| crystal | method | result |
|---|---|---|
| cubic CaSe (100) with a tetragonal Ag₂BaGeS₄ (001) overlayer | r2SCAN+rVV10 | work of separation W_sep 0.413 J/m²; shortest interatomic distance across the interface 2.75 Å; interfacial dipole 0.676 eV |
| TiAl (101)/HfC (001) | r2SCAN+rVV10 | work of separation W_sep 2.57 J/m²; min(W_sep, 2γ_metal) 2.57 J/m²; Young–Dupré contact angle 75.2 deg; interfacial spacing d 1.79 Å |